Calculated properties

HfW2Ti5C8 (C2/m), +1.12% shear strain between [010] and [001] by PET-OMat-S (machine-learned potential) → ΔE vs. the undeformed cell 0.780 meV/atom, shear stress 2.097 GPa
N3 Sc2 Y1 (I4/mmm), +1.6% biaxial strain in the (001) plane by PET-OMat-S (machine-learned potential) → ΔE vs. the undeformed cell 7.201 meV/atom, mean biaxial stress (tension positive) 5.479 GPa
Pb2 S2 Se1 Sn1 (Imm2), +1.5% biaxial strain in the (001) plane by PBEsol → ΔE vs. the undeformed cell 3.623 meV/atom, mean biaxial stress (tension positive) 1.465 GPa
alpha-Si3N4, +1.6% biaxial strain in the (11-20) plane by PET-MAD-S 1.6+D3(BJ) (machine-learned potential) → ΔE vs. the undeformed cell 7.647 meV/atom, mean biaxial stress (tension positive) 7.301 GPa